Simulation summary

| Formula | Case | Theory | Remark | Result |
|---|---|---|---|---|
| gaseous PtOCl2⁻ | doublet, anion of: dichlorooxoplatinum | ωB97X-D3(BJ) | - | harmonic wavenumber (mode 1 of 6 in ascending order) 104 cm-1; harmonic wavenumber (mode 2 of 6 in ascending order) 116 cm-1; harmonic wavenumber (mode 3 of 6 in ascending order) 141 cm-1; harmonic wavenumber (mode 4 of 6 in ascending order) 333 cm-1; harmonic wavenumber (mode 5 of 6 in ascending order) 338 cm-1; harmonic wavenumber (mode 6 of 6 in ascending order) 769 cm-1 |
| Ga vacancy with added 2 H near the interface of amorphous SiO2 on amorphous InGaZnO4 (model 2) | a-InGaZnO4 side of interface 1, d = 2.4 Å | DFT-HSE06 | one site in one model; this method missed its lab check | isotropic O-17 hyperfine coupling of the atom with the most spin (charge state +3) -42.6 MHz |
| tetragonal-phase (P4mm) KNbO3(001) with VO2-terminated SrVO3(001) top and bottom contacts shorted together | 17 cation planes thick, ending in KO, cubic perovskite SrVO3 strained to fit the film, abrupt single-domain model, planes counted from the interface that the polarization points away from | r²SCAN+rVV10 | not checked against measurements | mean cation Bader charge in cation plane 7 0.83 e; mean cation Bader charge in cation plane 8 2.85 e; mean cation Bader charge in cation plane 9 0.83 e; mean cation Bader charge in cation plane 10 2.85 e; mean cation Bader charge in cation plane 11 0.83 e; mean cation Bader charge in cation plane 12 2.85 e |
| m-ZrO2 | Cl on the O site (ClO), charge 0, spin 1/2, on the O site with 3 Zr at a mean 2.09 Å, about C1 symmetry, nucleus: Zr with 7 O at 2.06 to 2.28 Å, 3.12 Å from the atom with the most spin | DFT-HSE06 | hardly checked against measurements for such a metal; the orbital term is left out, and may be large; the isotropic part lacks core polarization | axial ⁹¹Zr hyperfine coupling b (A∥ = a + 2b) -6.57 MHz |